First-principles data

Q: What does r²SCAN give for hydrogen interstitial in low-density a-InGaZnO₄ with a density of 5.24 g cm⁻³ (remark: a learned potential made the glass; not checked against measurements; the RPA puts such levels lower in energy)?
A: The σ[ε(+1/-1)] across samples (lowest-energy site for each q, only the hydride for q = -1) is 0.11 eV.

Task: estimate the PBE0-D3(BJ) on r²SCAN+rVV10 geometries result for the reaction B-O + NH3 → B-NH2 + H-O of one molecule with one B-O bond in amorphous Si₃₀B₈O₇₂ (borosilicate glass, 4 B : 15 Si) (one typical site, d(B–O) = 1.36 Å, ∠B–O–Si = 145°, attacked B coordination 3 O, leaving O coordination 1 B + 1 Si) (remark: barely checked against measurements; the glass is a bond-switching model; other bonds change too; probably about 0.2 eV too low, to judge by coupled cluster on molecules; includes the molecule's move from another atom, where it may react more easily).
Answer: transition-state energy above the molecule's lowest state beside the bond 1.83 eV

Task: estimate the PBEsol on HSE06 geometries result for a Cr atom occupying a Hf lattice site in monoclinic hafnium(IV) oxide (charge 0, spin 1, about C1 symmetry, nucleus: O with 1 Cr at 1.80 Å and 2 Hf at 2.14 to 2.18 Å, 1.8 Å from the atom with the most spin).
Answer: isotropic hyperfine parameter a for ¹⁷O 4.23 MHz, b(¹⁷O) in A∥ = a + 2b -5.79 MHz, ¹⁷O nuclear quadrupole coupling e²Qq/h -2.60 MHz and ∫(ρ↑ − ρ↓) dV over the atom's Voronoi cell -0.007 electrons

Task: estimate the r²SCAN+rVV10 result for 6-atom Mo cluster on α-cristobalite SiO₂(101) with 4.9 Cl per 100 Å² (lowest-energy 3D or upright configuration).
Answer: minimum Mo–Mo distance within the cluster 2.19 Å, shortest interatomic distance to Cl in the surface 2.57 Å, net atomic charge summed over the cluster, Bader method 0.15 e, m_s of the cluster (Hirshfeld, net) 0.0 μB and E_adh (vs. isolated cluster at its as-adsorbed geometry, positive if bound) 1.64 eV

Task: estimate the rev-vdW-DF2 on r²SCAN+rVV10 geometries result for a single O atom interacting with a free-standing graphene sheet with one C vacancy (remark: barely checked against measurements).
Answer: E_bind at the global-minimum site (free-atom reference, bound states positive) 7.89 eV, energy relative to ½ O2 (at its deepest site) -4.83 eV and energy relative to an adatom on the pristine sheet (at its deepest site) -5.71 eV

Q: What does HSE06 on r²SCAN geometries give for a Ga atom (neighbours O at 1.84, 1.86 and 1.87 Å; H at 1.57 Å; nearest metal Ga at 2.97 Å; 1.57 Å from the defect) at an O vacancy holding one H (charge -1; as H on metal; the missing O was bonded to 3 Ga; nearest metals Ga at 1.8 Å, Ga at 1.9 Å, Ga at 2.3 Å, Zn at 3.1 Å and Zn at 3.2 Å) in amorphous ternary oxide containing gallium and zinc in a mole ratio of 1 to 1 (remark: such values missed their lab check; a learned potential made the glass; metals trap two of the electrons, and in HSE06 such forms are almost never as stable as charge +1)?
A: The ⁷¹Ga quadrupolar coupling constant C_Q is -10.3 MHz and the quadrupole asymmetry parameter η is 0.86.

Q: What does r²SCAN molecular dynamics give for one impact of a neutral 14.3 eV Xe atom on bare Pt(111) slab (45° off normal, 0 K slab, initial line of flight 1.08 and 1.87 Å from two outermost-layer Pt atoms) (remark: not checked against measurements; one trajectory, not a mean)?
A: The no. of slab bonds still broken at the end is 0.00.

Q: What does rev-vdW-DF2 give for the reaction MoCp(CO)2(NO)* → MoCp(CO)(NO)* + CO* on Mo(321) (remark: this method missed its lab check; the barrier may be too low, as DFT didn't follow the whole path; it probably has a faster way to split)?
A: The E_a from the adsorbed reactant is 0.49 eV and the TS energy vs. gas-phase reactant is -5.82 eV.

Task: estimate the scalar-relativistic r²SCAN result for a free pair of neutral nitrogen and nickel atoms (lowest-lying state found, central collision (b = 0), energy in the centre-of-mass frame) (remark: not checked against measurements).
Answer: internuclear separation at closest approach for E = 1 eV 1.248 Å, internuclear separation at closest approach for E = 3 eV 1.194 Å, internuclear separation at closest approach for E = 10 eV 1.077 Å, internuclear separation at closest approach for E = 30 eV 0.915 Å, internuclear separation at closest approach for E = 100 eV 0.709 Å and internuclear separation at closest approach for E = 300 eV 0.538 Å

Task: estimate the HSE06-D3(BJ)//r²SCAN+rVV10 result for a full inhibitor layer of bis(dimethylamino)dimethylsilane (bound by SiMe2(NMe2)2 + H* → SiC4H12N* + C2H7N) on a-Al₂O₃ (7.2 OH/nm²) (1.11 nm² periodic slab, molecular surface concentration 1.8 nm⁻²) (remark: r2SCAN+rVV10 missed its lab check on layers' densities and losses; one patch of a glass that a learned potential made; the full layer is bonded otherwise than a lone molecule; the slab has a lower form).
Answer: average ΔE of reaction per molecule -1.39 eV and reaction energy of putting back the most weakly held molecule -1.39 eV

Q: What does transition-state theory with Eckart tunneling on PBE0-D3(BJ)//ωB97X-D3(BJ) give for the gas-phase addition WO2Cl2 + Si2H6 → WO(SiH3O)(SiH3)Cl2 (remark: not checked against measurements; may be far slower at low pressure)?
A: The log10 k_HPL at 100 °C (k in cm³/molecule/s) is -30.1, the log10 k_HPL at 200 °C (k in cm³/molecule/s) is -26.9, the log10 k_HPL at 300 °C (k in cm³/molecule/s) is -24.8 and the log10 k_HPL at 400 °C (k in cm³/molecule/s) is -23.3.

Q: What does CCSD(T)//ωB97X-D3(BJ) give for dissociative ionization of gaseous TaH₂Cl₃ into TaHCl₃ + H⁺ + 2 e⁻ by electron impact (remark: not checked against measurements)?
A: The thermochemical onset at 0 K is 16.18 eV.

Q: What does rev-vdW-DF2//r²SCAN+rVV10 give for SiHCl₃ adsorbed on freestanding graphene (non-dissociative adsorption, θ = 0.77 nm⁻²) (remark: not checked against measurements)?
A: The ΔE_ads (negative means binding) is -0.36 eV.

Q: What does HSE06 on r²SCAN+rVV10 geometries give for a freestanding ZrO₂ membrane with (011) faces and 8 cation layers, derived from the polar oIII polymorph (Pca2_1) (polar axis along c, bare slab, optimized in-plane lattice constants, areas and face labels from the as-cut cell and its polarization) (remark: not checked against measurements; the film left that phase as it relaxed, and what it became depends on the search; the k-mesh can miss a band edge)?
A: The ionization potential E_vac − E_VBM at the positively polarized surface is 7.56 eV, the ionization energy of the negative polar surface is 7.56 eV, the electron affinity χ of the positively poled surface is 2.06 eV, the electron affinity of the negative polar surface is 2.06 eV and the calculated band gap E_g (counting any surface states) is 5.50 eV.

Task: estimate the r²SCAN+rVV10 result for Si(110), with one H on each top Si atom, after replacing 4.8 H per nm² by Br (1.25 nm² cell) (remark: from a provisional projection).
Answer: mean ICOHP in the starting surface of the silicon–silicon back bonds that remain intact, surface Si subsequently bonded to 1 added Br -5.56 eV and ⟨ICOHP⟩ of intact Si–Si backbonds, after modification, surface Si with 1 added Br -5.59 eV

Q: What does r²SCAN give for polar orthorhombic Hf₀.₅Zr₀.₅O₂ (space group 29) with cation-site Ba at 3.12% and compensating O vacancies on 1.56% of the O sublattice (biaxially strained (-2%) (111) film, one Zr₁₆Hf₁₅BaO₆₃ special quasi-random supercell, monodomain state, direction 1 the long axis and direction 3 the polar axis, with P measured from fluorite) (remark: not checked against measurements)?
A: The e33 piezoelectric coefficient is -1.82 C/m², the e31 piezoelectric coefficient is -1.44 C/m², the e32 piezoelectric coefficient is -1.97 C/m², the e15 piezoelectric coefficient is -0.20 C/m² and the e24 piezoelectric coefficient is 0.67 C/m².

Task: estimate the r²SCAN+rVV10 result for SiCl₄ on Ru(0001) precovered with 0.25 ML O in hcp sites, (2×2) cell (non-dissociative adsorption, θ = 0.99 nm⁻²) (remark: at best metastable, as a reacted form is lower in r2SCAN+rVV10).
Answer: Q_Bader(adsorbate), net 0.02 e and work function change upon adsorption -0.56 eV

Q: What does r²SCAN+rVV10//rev-vdW-DF2 give for Cl elimination from cyclo[CH(SiCl)CHCHCHCH]* to give cyclo[CH(Si)CHCHCHCH]* + Cl* on the Si-terminated (011) face of IrSi (b < a < c) (remark: the same calculation in rev-vdW-DF2 missed its lab check; the saddle is mainly another motion than the bond's breaking)?
A: The E_a from the adsorbed reactant is 0.83 eV.

Task: estimate the r²SCAN+rVV10 result for a shorted capacitor of polar (Pca21) ZrO2 (111) between Mo(111) electrodes (6 cation planes thick, bcc Mo strained to fit the film, abrupt single-domain model, polarization counted from cubic fluorite) (remark: not checked against measurements; the electrode is strained by up to 6.8%).
Answer: zero-field out-of-plane polarisation of the structure at the film centre, referenced to the cubic fluorite phase 37.6 μC/cm², electric displacement field (D) at the film midplane 38.8 μC/cm² and relative change in out-of-plane lattice spacing from bulk to film center at the same in-plane lattice -0.2 %

Q: What does RPBE//rev-vdW-DF2 give for splitting of chemisorbed MoI₂ into adsorbed MoI and an iodine adatom on Si-terminated Mo₃Si(110)?
A: The E_a from the adsorbed reactant is 0.33 eV.

Q: What does HSE06 on r²SCAN geometries give for an O atom (bonded to 4 In; to 3 In without the defect; 2.76 Å from the defect) at interstitial H (charge +1; as a hydroxyl; nearest metals Zn at 2.2 Å, Zn at 2.3 Å, In at 2.7 Å, In at 2.7 Å and In at 2.8 Å) in amorphous In-Ga-Zn oxide (In:Ga:Zn = 4:1:1) (remark: such values missed their lab check; a learned potential made the glass; includes a lasting rearrangement of the glass)?
A: The oxygen-17 quadrupolar coupling C_Q is 4.13 MHz.

Q: What does r²SCAN+rVV10//rev-vdW-DF2 give for Mo(OH)Cl₄* → MoCl₄* + OH* on the Mo/N-terminated β-Mo₂N(001) surface (remark: this method puts whole depositions too far uphill; may include the slab's own magnetism)?
A: The reaction energy E_rxn, non-interacting separate adsorbates is -0.37 eV.

Task: estimate the r²SCAN result for an O atom (neighbours In at 2.07 Å (which has 5 O), In at 2.10 Å (6 O), In at 2.13 Å (6 O); 2.88 Å from the defect) at an O vacancy (charge 0; the missing O was bonded to 3 In; nearest metals In at 1.9 Å, In at 2.0 Å, In at 2.3 Å, In at 3.5 Å and In at 3.8 Å) in amorphous mixed oxide of indium, gallium and zinc in the atomic proportions 10:1:1 (remark: not checked against measurements; a learned potential made the glass; it may ionize in a larger cell; with the core hole its sign may differ).
Answer: initial-state O 1s core-level shift (CLS) from the mean O binding energy in the defect-free film -0.49 eV and initial-state O 1s core-level shift (CLS) from the same atom's binding energy in the pristine structure 0.36 eV

Task: estimate the r²SCAN+rVV10//rev-vdW-DF2 result for the reaction CF3C(O)CC(CF3)O* → CF2C(O)CC(CF3)O* + F* on Al-terminated θ-CuAl2(001) (remark: not checked against measurements).
Answer: reaction energy E_rxn, non-interacting separate adsorbates -1.52 eV

Task: estimate the harmonic transition-state theory on optB88-vdW//rev-vdW-DF2 result for CH₃NHCH₂* → CH₃NHCH* + H* on Ir(111) (remark: the same calculation in rev-vdW-DF2 missed its lab check on barriers).
Answer: log₁₀ of the forward rate constant k_f (s⁻¹) at 200 °C 8.1, log₁₀ of the forward rate constant k_f (s⁻¹) at 300 °C 8.9, log₁₀ of the forward rate constant k_f (s⁻¹) at 400 °C 9.5 and log10 k_b (s⁻¹ per site, unit coverages) at 300 °C 6.9

Task: estimate the r²SCAN result for wurtzite Al0.67Sc0.33N with Zn on 8.33% of the cation sites and Hf on 8.33% of the cation sites (stress-free, one quasi-random Al24Sc16Hf4Zn4N48 cell) (remark: the same calculation in r2SCAN+rVV10 missed its lab check).
Answer: in-plane optical dielectric constant (perpendicular to c) 5.34 and optical dielectric constant along the c-axis 5.68

Q: What does DD-RSH-CAM give for a C atom occupying an O lattice site in B1 magnesium monoxide (remark: a further charge may be stable)?
A: The lowest stable charge state is -2 e.

Q: What does r²SCAN give for a complex of a C atom occupying an O lattice site and H in an interstitial position in β-gallium sesquioxide in C2/m, monoclinic (charge +1, on the O site with 3 Ga at 1.84 to 1.94 Å, atom: O with 1 H at 1.05 Å, 3 Ga at 1.91 to 2.13 Å and 1 O at 2.48 Å, 1.0 Å from the defect)?
A: The ground-state q_Bader(O) is -1.33 e and the O Bader charge variation ΔQ with respect to the perfect lattice is -0.03 e.

Q: What does LAK give for Hf3AlN in Cmcm (r2SCAN structure, axes a < c < b)?
A: The ballistic conductance per unit area across the (111) plane is 0.678 ×10¹⁵ S/m².